DFT results

formula & case & theory & remark & EB(W 4f7/2) (EF = 0, calibrated to one experimental line) [eV] & W 4f7/2 core-level shift with respect to the substrate line [eV] \\
\hline
clean W(110) surface & surface W atom (bonded to 10 W, and to O of the adsorbate; level with the adsorbate-free surface's top heavy atom; one of 3 alike) beside intact adsorbed HCOOH, at a coverage of 0.88/nm² & RPBE ΔSCF on r²SCAN+rVV10 geometries & its lab check passed, but had no case like this & 31.38 & -0.02 \\